r2SCAN+rVV10 run on substrate-free HfO₂ film 6 cation layers thick, cut parallel to the (101) plane of the tetragonal P42/nmc crystal, indexed on a 3.6 × 3.6 × 5.2 Å cell, bare, doped with 1 Ta for Hf and 1 N for O per 45 Å² cell, dopants in the second cation layer (remark: not checked against measurements; includes the doped film's leaving its phase) finished: solution energy (taking up monoclinic TaON and giving off monoclinic HfO2) = -0.331 eV per Ta, ΔE_vac(doped) − ΔE_vac(undoped) with ΔE_vac taken as dopant-side face minus far face = -2.60 eV
HSE06 ΔSCF on r2SCAN geometries run on amorphous In-Ga-Zn oxide (In:Ga:Zn = 3:2:1), O atom (of those within 4 Å) whose 1s level changes most at an O vacancy holding one H (charge +1) (remark: not checked against measurements; a learned potential made the glass; some sites include a lasting rearrangement of the glass) finished: O 1s binding energy shift scatter (1σ, 6 sites) = 0.66 eV
r2SCAN+rVV10 run on polar orthorhombic (Pca21) HfO₂ with Sc on 12.5% of the cation sites and compensating vacancies on 3.12% of the O sites, stress-free, one quasi-random Hf28Sc4O62 cell, uniform polarization reversal through the tetragonal structure finished: V‡ per cation site = 32.84 Å³, computed E_gap (at the transition state) = 4.46 eV
PBE0-D3(BJ)//ωB97X-D3(BJ) run on dissociative attachment of a free electron to AlF₂I (gas phase, products AlF₂⁻ and I) (remark: not checked against measurements) finished: thermochemical threshold at 0 K = 1.51 eV
r2SCAN on HSE06 geometries run on diamond cubic Si (space group Fd-3m), Rh on Si's site, charge 0, spin 1/2, about C3v symmetry, nucleus: Si with 4 Si at 2.35 to 2.36 Å, 6.06 Å from the atom with the most spin, mean of 3 alike (remark: sensitive to the k-mesh) finished: local spin population from Voronoi analysis = 0.040 electrons
HSE06-D3(BJ) on r2SCAN+rVV10 geometries run on one H₂ molecule on freestanding O-doped porous monolayer h-BN (one N and the three adjacent atoms removed, O substituting for the 6 rim atoms), in its physisorption well finished: computed occupied–unoccupied gap at the Brillouin-zone centre (68-atom periodic sheet) = 5.86 eV
r2SCAN on HSE06 geometries run on rutile TiO2 (space group P42/mnm), Fe on Ti's site, charge +1, spin 3/2, about C2v symmetry, nucleus: O with 1 Fe at 1.77 Å and 2 Ti at 2.11 Å, 1.77 Å from the atom with the most spin (remark: this charge is never the stable one; the ground state is unsure; in a test radical the isotropic part was over 25% off the all-electron value) finished: isotropic hyperfine interaction with the oxygen-17 nucleus = -6.71 MHz, A_dip(¹⁷O) (A∥ = A_iso + 2A_dip) = 8.17 MHz
r2SCAN + transition-state theory with a kT/h prefactor run on O vacancy near the amorphous SiO₂/amorphous InGaZnO₄ interface (model 2), 1.8 Å into the amorphous SiO2 from interface 1, total charge 0, reaction: Si-Si + HF → Si-F + H-Si (remark: one path at one site in one model; may include a change elsewhere in the stack; the reactants have a lower arrangement; not checked against measurements) finished: order of magnitude, log10(k/s⁻¹), of the forward rate with zero-point vibrational energy correction at 125 °C = 1.5, order of magnitude, log10(k/s⁻¹), of the forward rate with zero-point vibrational energy correction at 400 °C = 6.4
r2SCAN meta-GGA run on In-Ga-Zn oxide (amorphous, 2:1:1 metal atomic ratio), Ga atom (bonded to 5 O at 1.90 to 1.99 Å), defect-free, quenched sample 2 (remark: such values missed their lab check; a learned potential made the glass) finished: ⁷¹Ga quadrupole coupling C_Q (eQV_zz/h) = 11.4 MHz, EFG asymmetry parameter η = 0.76
harmonic transition-state theory on r2SCAN+rVV10//rev-vdW-DF2 run on the reaction TaNCl3* + H* → TaNCl2* + HCl* on N-terminated ε-TaN(10-11) (remark: the same calculation in rev-vdW-DF2 missed its lab check on barriers; probably too high; only an estimate, as no saddle converged; a reactant or product has no intact minimum) finished: common logarithm of the rate constant of the forward reaction in s⁻¹ per site, at 200 °C and unit coverages = -18.7, common logarithm of the rate constant of the forward reaction in s⁻¹ per site, at 300 °C and unit coverages = -12.8, common logarithm of the rate constant of the forward reaction in s⁻¹ per site, at 400 °C and unit coverages = -8.6
r2SCAN-D4//ωB97X-D3(BJ) run on the gas-phase dissociative ionization e⁻ + FeF2(CO)4 → FeF2(CO)3 + CO⁺ + 2 e⁻ (remark: not checked against measurements; a ground state's spin is unsure) finished: thermochemical threshold at 0 K = 15.09 eV
DFT (PBEsol) run on the Σ19 (532)[-111] symmetric tilt grain boundary in CsCl-type NiAl (remark: not checked against measurements; may depend on the cell's size) finished: separation work = 3.30 J/m2
PBEsol on HSE06 geometries run on HfO₂ (space group Pca2₁, #29), defect pair of an O vacancy and a N-on-O substitution (VO–NO), charge 0, spin 1/2, on the O site with 3 Hf at a mean 2.10 Å and the O site with 4 Hf at a mean 2.18 Å, about C1 symmetry, nucleus: Hf with 5 O at 2.08 to 2.19 Å and 1 N at 2.12 Å, 3.92 Å from the atom with the most spin (remark: the electron may be partly the host's own) finished: local spin population from Voronoi analysis = 0.159 electrons
PBE0-D3(BJ)/SMD//B3LYP-D4 with no outer waters run on the aqueous conversion of [CuF2(H2O)4] (octahedral, doublet) to [CuF2(H2O)2] (square planar, doublet), balanced by liquid water (remark: not checked against measurements) finished: standard free energy change ΔG° at 25 °C = -8.3 kJ mol⁻¹
DFT-LDA run on wz-Al₀.₆₇Sc₀.₃₃N with a cation-site La concentration of 16.7%, (0001) film at -1% biaxial strain, one quasi-random Al24Sc16La8N48 cell (remark: not checked against measurements) finished: ε11^S (static, ⊥ c) = 14.32, clamped static relative permittivity along the c axis = 17.09
dielectric-dependent range-separated hybrid r2SCAN run on intralayer W interstitial in freestanding monolayer 2H-WSe₂ under 2% biaxial compressive strain (remark: the same atoms are lower as another defect; a charge is only barely stable; such values missed their lab check) finished: ε(1+/2+) − Ev = 0.09 eV, Ec − ε(1+/2+) = 2.58 eV, (+2/+1) transition level referenced to vacuum = -5.61 eV